First-principles data

| compound | symmetry | case | method | remark | result |
|---|---|---|---|---|---|
| Hg3ZnSTe3 | R3m, #160 | +2.4% (11-20) biaxial strain, out-of-plane dimension fixed | Stillinger-Weber (force field) | without LO-TO splitting | highest Γ-point phonon frequency 365 cm-1 |
| Ba4Po3S | Pm-3m, #221 | - | r2SCAN+D3(BJ)-ATM | - | lowest q = 0 optical phonon frequency ν_opt (minus sign if imaginary) -36.97 cm-1; average high-frequency dielectric constant 5.675; long-wavelength refractive index n_∞ averaged over polarisation directions 2.382; optical birefringence (extraordinary minus ordinary) 0.000 |
| LaScGa2 | P4/mmm, #123 | uniaxial [001] strain of -0.5% | mBEEF | - | average DOS within approximately ±0.2 eV of the Fermi level 0.587 states/eV per atom; ⟨v_F⟩ 3.993 10⁵ m/s; strain energy per atom 0.054 meV per atom; uniaxial tensile stress (negative in compression) -0.712 GPa |
| FeNi3Al4 | P4/mmm, #123 | +1.2% biaxial strain parallel to (100) | DFT-PBEsol | - | lowest q = 0 optical phonon frequency ν_opt (minus sign if imaginary) 120.5 cm-1 |
| PbCdSTe | R3m, #160 | - | PET-OMAD-S (machine-learned potential) | - | E_f -0.35 eV per atom |
| SrAg2S2 | P-3m1, #164 | - | DFT-HSE06 | - | calculated E_g 1.93 eV |
| ZnC2N2S2 | C2/m, #12 | - | r2SCAN+rVV10 | - | E_f -0.02 eV per atom |
| Al2AsSb | P4/nmm, #129 | - | PET-OMat-S (machine-learned potential) | doubtful: the cell is unstable against strain in DFT | isotropic shear modulus μ (Hill approximation) 9.56 GPa; Young's modulus (Voigt–Reuss–Hill average) 26.35 GPa; C11 49.13 GPa; C12 26.00 GPa; C13 45.65 GPa; C33 60.53 GPa |